{"formula": "HgInPSe(11-20) slab", "sg": "R3m", "case": "12.6 Å slab", "xc": "WC", "computed direct band gap [eV]": 0.824}
{"formula": "hexagonal YH3O3(0001) slab", "case": "8.7 Å slab", "xc": "SCAN", "computed direct band gap [eV]": 4.548}
{"formula": "Ag2Al2SSe3(100) slab", "sg": "C2", "case": "10.8 Å slab", "xc": "TASK", "computed direct band gap [eV]": 2.968}
{"formula": "PbZrF6(110) slab", "sg": "Cmme", "case": "15.6 Å slab", "xc": "sX-LDA", "computed direct band gap [eV]": 6.617}
{"formula": "Rb2NaRhCl6", "sg": "P-3m1", "case": "(10-10) surface, 12.0 Å film", "xc": "HSEsol", "computed direct band gap [eV]": 3.609}
{"formula": "half-Heusler ZrIrAs(110) slab", "case": "12.9 Å slab", "xc": "HSE12s", "computed direct band gap [eV]": 0.312}
{"formula": "Sr2OPo(001) slab", "sg": "P4/nmm", "case": "9.5 Å slab", "xc": "HSE06", "computed direct band gap [eV]": 2.836}
{"formula": "SrAuP(11-20) slab", "sg": "P63/mmc", "case": "6.5 Å slab", "xc": "HSE06", "computed direct band gap [eV]": 0.588}
{"formula": "CsSnSb", "sg": "C2/m", "case": "(110) surface, 8.4 Å film", "xc": "r²SCAN", "computed direct band gap [eV]": 0.587}
{"formula": "NaYSSe(11-20) slab", "sg": "R3m", "case": "8.0 Å slab", "xc": "r2SCAN+D3(BJ)-ATM", "computed direct band gap [eV]": 2.609}
{"formula": "NaBC(11-20) slab", "sg": "P63/mmc", "case": "8.4 Å slab", "xc": "HSE06", "computed direct band gap [eV]": 1.876}
{"formula": "SnGe2(001) slab", "sg": "I41/amd", "case": "H-passivated thin film, t = 18.0 Å", "xc": "HSE06", "computed direct band gap [eV]": 0.498}
{"formula": "Ba3Si2As4", "sg": "C2/c", "case": "(001) surface, 6.5 Å film", "xc": "HSE06", "computed direct band gap [eV]": 1.367}
{"formula": "Cd2Zn3Se2Te3", "sg": "Cm", "xc": "HSE06", "computed direct band gap [eV]": 1.732}
{"formula": "CuGePS(11-20) slab", "sg": "R3m", "case": "5.6 Å slab", "xc": "HISS", "remark": "doubtful", "computed direct band gap [eV]": 0.579}
{"formula": "InSb5Se4Te5", "sg": "Cm", "case": "sheet, 2 layers", "xc": "sX-LDA", "computed direct band gap [eV]": 0.661}
{"formula": "SrMgZn2F8(010) slab", "sg": "Cmmm", "case": "3.5 Å slab", "xc": "HSEsol", "computed direct band gap [eV]": 5.722}
{"formula": "AsP5", "sg": "Cm", "case": "nanosheet, 1-layer-thick film", "xc": "sX-LDA", "computed direct band gap [eV]": 1.257}
{"formula": "NaLaSe2", "sg": "R-3m", "case": "(11-20) surface, 13.0 Å film", "xc": "WC", "computed direct band gap [eV]": 1.923}
{"formula": "BaSrNCl(11-20) slab", "sg": "R3m", "case": "7.9 Å slab", "xc": "PBEsol", "computed direct band gap [eV]": 1.046}
{"formula": "YSc2N3", "sg": "P21/m", "xc": "HSE06", "computed direct band gap [eV]": 0.959}
{"formula": "MgAl2GeO6", "sg": "C2/c", "xc": "LDA", "computed direct band gap [eV]": 2.780}
{"formula": "Ge3O4", "case": "(010)-oriented slab, ca. 12 Å thick, outermost oxygen exchanged for sulfur", "xc": "HSE06", "computed direct band gap [eV]": 2.331}
{"formula": "Ca2CdSb2(100) slab", "sg": "Cmc21", "case": "9.2 Å slab", "xc": "LDA", "computed direct band gap [eV]": 0.641}
{"formula": "CdZn3Se2Te2", "sg": "P3m1", "case": "(11-20) surface, 6.3 Å film", "xc": "LDA", "computed direct band gap [eV]": 1.875}
{"formula": "ScPbIO6", "sg": "P312", "xc": "HSEsol", "computed direct band gap [eV]": 3.238}
{"formula": "2H-CuAlO2(10-10) slab", "case": "4.9 Å slab", "xc": "HSE06", "computed direct band gap [eV]": 4.048}
{"formula": "CaSbO4(110) slab", "sg": "P-1", "case": "11.4 Å slab", "xc": "HSE06", "computed direct band gap [eV]": 4.300}
{"formula": "K2HfH6", "sg": "P-62m", "case": "(10-10) surface, 10.9 Å film", "xc": "revTPSS", "computed direct band gap [eV]": 3.620}
{"formula": "GaAlTe3", "sg": "Cc", "xc": "HSE06", "computed direct band gap [eV]": 1.830}
{"formula": "CoAsO4", "sg": "C2/m", "xc": "TASK", "computed direct band gap [eV]": 1.903}
{"formula": "Li2PtH6(111) slab", "sg": "Fm-3m", "case": "3.8 Å slab", "xc": "TASK", "computed direct band gap [eV]": 5.815}